| Formula | Case | Method | Remark | Energy relative to the bulk rutile (P42/mnm) phase [meV per cation] |
|---|---|---|---|---|
| freestanding (001)-oriented rutile TiO<sub>2</sub> (P42/mnm) film 12 cation layers thick | bare | LDA on r²SCAN+rVV10 geometries | not checked against measurements; these methods wrongly put other TiO2 phases below rutile | 351.6 |